DFT results

Within rev-vdW-DF2, RuH₂(PF₃)₄* → RuH(PF₃)₄* + H* on Ru(0001) precovered with 7.5 O/nm² (1.59 nm² of surface per periodic cell) (remark: this method missed its lab check on clean surfaces' barriers) is found to have an apparent activation energy relative to the gas-phase reactant of -0.53 eV.